compound & symmetry & method & bulk modulus B [GPa] \\
\hline
cubic Y3InO & No. 221 & WC & 89 \\
Y3Sb2S & P-3m1 & GGA-PBEsol & 74 \\
hexagonal PCl3 & No. 173 & LDA & 12 \\
HfZnIn & P63/mmc & MACE-MPA-0 (machine-learned potential) & 95 \\